Computed values

NiO₄Pt (No. 164), (1+1) SL by EV93 -> hole eff. mass (directional harmonic avg.) 2.453 mₑ
AsGa₂P (No. 29), (2+2) SL by HSE03 -> hole eff. mass (directional harmonic avg.) 0.219 mₑ
BrClILa (No. 2), (2+2) SL by DFT-HSE06 -> hole eff. mass (directional harmonic avg.) 1.355 mₑ
GeSeS (P21/c), 2 + 2 superlattice by DFT (LDA) -> hole eff. mass (directional harmonic avg.) 0.600 mₑ
Cs₂Cu₃P₂Rb (No. 166) by DFT-HSE06 -> hole eff. mass (directional harmonic avg.) 0.959 mₑ
AsMgPSi (No. 24), (1+1) SL by DFT-HSE06 -> hole eff. mass (directional harmonic avg.) 0.309 mₑ
BrClCu₂I₂Na₂ (No. 156), (2+2) SL by DFT-PBEsol -> hole eff. mass (directional harmonic avg.) 0.621 mₑ
Al2SeSCl2 (Pm) by vdW-DF -> hole eff. mass (directional harmonic avg.) 1.216 mₑ
GaInO₈V₂ (No. 2), (2+2) SL by BEEF-vdW (remark: doubtful) -> hole eff. mass (directional harmonic avg.) 2.921 mₑ
Cd₄S₂SeTe (No. 82) by revTPSS -> hole eff. mass (directional harmonic avg.) 0.248 mₑ
HgZnS2 (Cm) by DFT-r2SCAN -> hole eff. mass (directional harmonic avg.) 0.269 mₑ
Ga3P2As (I-4m2) by DFT-PBEsol -> hole eff. mass (directional harmonic avg.) 0.166 mₑ
BaSrSn2N4 (I-4), 1 + 1 superlattice by DFT-PBEsol -> hole eff. mass (directional harmonic avg.) 0.956 mₑ
AsB₄P₂Sb (No. 6), (2+2) SL by MGGAC -> hole eff. mass (directional harmonic avg.) 0.337 mₑ
Al₂MgSe₄ (No. 111) by DFT-r2SCAN (remark: doubtful) -> hole eff. mass (directional harmonic avg.) 0.886 mₑ
GeMg₂O₆Si (No. 12), (1+1) SL by DFT-PBEsol (remark: doubtful) -> hole eff. mass (directional harmonic avg.) 2.017 mₑ